DFT results

Formula & Symmetry & Case & Method & Remark & Result \\
\hline
monoclinic HfO2 & P21/c & interstitial Fe, charge +3, spin 3/2, about Ci symmetry, nucleus: O with 4 Hf at 2.16 to 2.28 Å, 2.58 Å from the atom with the most spin, mean of 2 alike & DD-PBE0 on HSE06 geometries & - & isotropic ¹⁷O hyperfine coupling a -5.08 MHz; axial ¹⁷O hyperfine coupling b (A∥ = a + 2b) -2.11 MHz; quadrupole coupling eQVzz/h of ¹⁷O 1.38 MHz; net spin on the atom (in its Voronoi cell) 0.028 electrons \\
α-quartz silicon(IV) oxide & - & (v_{O}–Hf_{Si}) defect complex, charge -1, spin 1/2, about C1 symmetry, nucleus: O with 2 Si at 1.59 to 1.68 Å, 3.82 Å from the atom with the most spin & r2SCAN on HSE06 geometries & a lower, rearranged state exists; in a test radical the isotropic part was over 25% off the all-electron value & isotropic ¹⁷O hyperfine coupling a -29.9 MHz; axial ¹⁷O hyperfine coupling b (A∥ = a + 2b) -2.59 MHz \\